Calculated properties

Q: What does r²SCAN give for a (10-10) slab of hexagonal Y3NiGa3Sn2 [P-62m] (12.4 Å film)?
A: The density of electronic states g(E) within roughly 0.2 eV on either side of the Fermi level is 0.459 states/eV per atom.

Task: estimate the LDA result for a 2D slab of monoclinic NbMoS3Se [Pm] (2 layers).
Answer: density of electronic states g(E) within roughly 0.2 eV on either side of the Fermi level 0.594 states/eV per atom

Task: estimate the GGA-PBEsol result for a (11-20) slab of hexagonal NbPtGe [P-6m2] (12.9 Å film) (remark: doubtful).
Answer: density of electronic states g(E) within roughly 0.2 eV on either side of the Fermi level 0.673 states/eV per atom

Q: What does GGA-PBEsol give for a (100)-oriented slab of Ca2AgIn (about 10 Å thick ({110} on the underlying cubic axes), with Ba for the outermost Ca)?
A: The density of electronic states g(E) within roughly 0.2 eV on either side of the Fermi level is 0.710 states/eV per atom.

Q: What does HSE06 give for a (010) slab of orthorhombic ScTi2N2 [Immm] (4.1 Å film)?
A: The density of electronic states g(E) within roughly 0.2 eV on either side of the Fermi level is 0.365 states/eV per atom.

Q: What does HSE06 give for a (100) slab of tetragonal TiPtNiZn [I-4m2] (3.8 Å film) (remark: doubtful)?
A: The density of electronic states g(E) within roughly 0.2 eV on either side of the Fermi level is 0.323 states/eV per atom.

Q: What does GGA-PBEsol give for a (100) slab of tetragonal V5GaAl2 [I4/mmm] (9.1 Å film)?
A: The density of electronic states g(E) within roughly 0.2 eV on either side of the Fermi level is 0.886 states/eV per atom.

Task: estimate the GGA-PBEsol result for a (11-20) slab of trigonal ordered Cs0.5Na0.5CdSb [P-3m1] (7.3 Å film).
Answer: density of electronic states g(E) within roughly 0.2 eV on either side of the Fermi level 0.063 states/eV per atom

Q: What does r2SCAN+rVV10 give for orthorhombic La2Ir2Ni [Immm]?
A: The density of electronic states g(E) within roughly 0.2 eV on either side of the Fermi level is 0.454 states/eV per atom.

Task: estimate the GGA-PBEsol result for a (110) slab of tetragonal V2Mo [I4/mmm] (10.6 Å film).
Answer: density of electronic states g(E) within roughly 0.2 eV on either side of the Fermi level 1.058 states/eV per atom

Task: estimate the SG4 result for a (110) slab of monoclinic Sc2Pd2Ge [C2/c] (9.5 Å film).
Answer: density of electronic states g(E) within roughly 0.2 eV on either side of the Fermi level 0.689 states/eV per atom

Task: estimate the LDA result for the (110) surface of B2 ScZn [Pm-3m] (7.0 Å film).
Answer: density of electronic states g(E) within roughly 0.2 eV on either side of the Fermi level 1.150 states/eV per atom

Q: What does LDA give for a (10-10) slab of rhombohedral BaIrRh2In4 [R-3m] (5.2 Å film)?
A: The density of electronic states g(E) within roughly 0.2 eV on either side of the Fermi level is 0.508 states/eV per atom.

Task: estimate the r²SCAN result for a (100) slab of orthorhombic nickel bismuthide [Cmcm] (3.7 Å film) (remark: doubtful).
Answer: density of electronic states g(E) within roughly 0.2 eV on either side of the Fermi level 0.670 states/eV per atom

Task: estimate the GGA-PBEsol result for cubic MgAgBi [F-43m].
Answer: density of electronic states g(E) within roughly 0.2 eV on either side of the Fermi level 0.214 states/eV per atom, average v_F 8.379 10⁵ m/s, arithmetic mean of the Voigt and Reuss shear moduli 18.16 GPa, VRH Young's modulus 49.45 GPa, c11 74.68 GPa and c12 51.79 GPa

Q: What does GGA-PBEsol give for a (100) slab of orthorhombic Zr2ZnN [Cmcm] (6.5 Å film) (remark: doubtful: the cells may differ in a second way, such as a distortion that only some of them made, so their differences needn't come from the stated change)?
A: The density of electronic states g(E) within roughly 0.2 eV on either side of the Fermi level is 0.734 states/eV per atom.